Computed values

| Formula | Space group | measured | Functional | Result |
|---|---|---|---|---|
| C2 In1 N3 | Ama2, no. 40 | - | DFT-HSE06 | calculated smallest valence-to-conduction band separation at the same k-point 2.56 eV |
| La2Th | I4/mmm | - | DFT-r2SCAN | atomic volume 35.3 Å3/atom |
| Ag1 Ge3 Sb1 Te5 | R3m, no. 160 | - | DFT-HSE06 | calculated bandgap energy 0.49 eV |
| Cs2HfCl6 | P-3m1 | Cs2HfCl6 (Fm-3m): density = 3.9 g/cm³ (single crystal) | DFT-r2SCAN | calculated density 3.81 g cm⁻³; E_hull (compound itself excluded from the hull) -66 meV/atom; cohesive energy 4.06 eV atom⁻¹ |
| Ra1 Si1 | Cmcm, no. 63 | - | DFT-r2SCAN | formation energy -0.35 eV atom⁻¹ |
| Co1 P2 | Pnnm, no. 58 | Co1 P2 (monoclinic, P21/c): density = 5.08 g/cm³ (300 K) | DFT-r2SCAN | calculated density 5.16 g cm⁻³; E_hull (compound itself excluded from the hull) 36 meV/atom; cohesive energy 4.32 eV atom⁻¹; DOS at the Fermi level 0.28 per eV per atom |
| RhSeI | P63mc | - | DFT-PBE | atomic volume 27.7 Å3/atom |
| AgTeS | P213 | - | linear response in PBEsol | electron-phonon coupling constant λ 0.98 |
| CuAuGa8 | Cmmm | - | DFT-r2SCAN | formation energy -0.02 eV atom⁻¹ |
| Co1 H1 O5 P1 Zn1 | P-1, no. 2 | - | r²SCAN+U | magnetic moment 0.00 μB per atom |
| Sn2O3 | P21/c | - | DFT-r2SCAN | atomic volume 15.3 Å3/atom |
| C3 Ga1 Hf1 Nb3 | R3m, no. 160 | - | DFT-r2SCAN | formation energy -0.71 eV atom⁻¹ |